Calculated properties

crystal, system, functional, remark, "effective coordination number in cation layer 7, counted from the positively polarized surface", "effective coordination number in cation layer 8, counted from the positively polarized surface", "effective coordination number in cation layer 9, counted from the positively polarized surface", "effective coordination number in cation layer 10, counted from the positively polarized surface", "effective coordination number in cation layer 11, counted from the positively polarized surface", "effective coordination number in cation layer 12, counted from the positively polarized surface"
free-standing (011) slab of polar orthorhombic (Pca21) Hf0.5Zr0.5O2 with 12 cation layers, "polarization along the c axis, alternating Hf/Zr layers, bare surfaces", r2SCAN+rVV10, not checked against measurements; it may have no barrier to the lower form; only metastable, 6.5, 6.5, 6.4, 6.6, 6.3, 5.2